Relaxed structures from a DFT study of the recoil ejection of Br from the surface of amorphous HfO2 with 6.7 OH per nm², then modified (OH replaced by Br: 0.8 per nm²)

They can include metastable forms, forms that only their symmetry keeps from distorting, and reference structures, such as a clean host or a free molecule. Many lattices were held, and may come from another functional. Learned potentials proposed many of the starting structures, and made any amorphous part.

A slab (1 Br, 13 H, 28 Hf and 62 O atoms), relaxed in r2SCAN with the first 49 atoms held:
104
Lattice="11.0452 0 0 -0.3012 10.8186 0 0 0 27.1" pbc="T T F"
H 3.936 6.808 2
O 4.147 7.473 2.655
H 0.503 1.544 3.021
H 2.618 3.776 3.006
O 1.034 0.885 3.479
O 1.971 3.436 3.627
H 6.892 8.544 3.691
O 1.544 9.102 3.869
O 9.528 8.735 4.066
Hf 3.057 7.979 4.209
H 4.377 10.627 4.22
O 2.018 6.307 4.3
O 4.565 9.685 4.312
O 6.901 8.257 4.61
Hf -0.088 9.996 4.559
O 10.165 4.413 4.75
Hf 2.333 1.742 4.914
O 4.261 1.958 4.916
Hf 1.026 4.792 4.981
H 6.879 6.044 4.958
O 9.872 0.572 5.287
O 6.962 5.309 5.578
O 7.571 2.533 5.751
Hf 8.725 8.243 5.782
O 1.72 0.124 5.932
Hf 5.617 9.168 6.042
O 1.548 3.061 6.13
Hf 8.717 4.309 6.109
O 3.958 7.954 6.117
Hf 5.618 2.347 6.356
O 9.403 6.454 6.39
O 10.53 9.066 6.431
O 5.564 0.263 6.567
Hf 8.797 1.012 6.78
O 7.66 9.826 6.836
O 0.983 5.385 6.872
O 5.046 4.194 6.951
O 6.887 7.56 6.973
O 9.74 2.813 7.215
Hf 6.206 5.764 7.69
O 1.466 8.172 7.661
Hf 0.733 10.249 7.7
Hf -0.152 6.857 7.828
Hf 0.517 3.438 7.92
O 7.726 4.499 7.956
O 4.279 2.079 8.061
O 6.846 1.814 8.203
Hf 3.387 7.977 8.179
O 5.192 9.052 8.168
O 9.951 0.167 8.257
O 0.964 1.474 8.33
O 4.181 6.116 8.325
O 2.795 10.17 8.546
Hf 5.156 0.3 8.628
O 10.31 5.038 8.595
Hf 7.382 8.694 8.739
Hf 4.028 4.006 8.751
O 9.411 8.09 8.776
O 2.099 3.836 9.152
O 6.75 6.881 9.46
O 6.677 10.448 9.487
Hf 7.47 3.123 9.615
O 5.761 4.236 9.618
O 0.452 9.906 9.72
O 0.394 6.868 9.907
Hf 10.783 1.061 9.977
O 8.854 1.723 10.245
O -0.069 3.149 10.225
O 3.013 8.102 10.23
O 4.408 0.193 10.511
Hf 10.222 5.15 10.572
Hf 10.158 8.593 10.731
Hf 2.25 10.093 10.743
O 8.28 4.693 10.794
O 7.958 8.761 10.804
H 5.79 4.89 10.928
O 1.57 1.222 11.048
O 3.2 5.172 11.004
Hf 7.916 0.128 11.123
O 6.562 1.856 11.083
Hf 1.852 3.315 11.153
O 3.891 2.858 11.343
Hf 7.427 6.698 11.371
Hf 1.926 6.803 11.363
O 9.627 10.516 11.364
O 9.461 6.836 11.585
O 0.753 5.053 11.789
O 0.996 8.602 11.838
O 5.86 5.341 11.854
Hf 4.947 1.307 12.095
Hf 4.167 4.62 12.742
O 3.125 10.667 12.682
O 6.248 10.685 12.678
O 6.71 7.709 12.926
H 6.184 9.753 12.979
O 2.991 6.423 13.134
O 2.337 3.594 13.231
H 2.561 10.668 13.465
O 5.052 2.791 13.575
H 6.223 7.25 13.629
H 1.674 4.153 13.66
H 3.131 6.87 13.978
H 5.489 2.928 14.424
Br 5.1 5.488 15.116
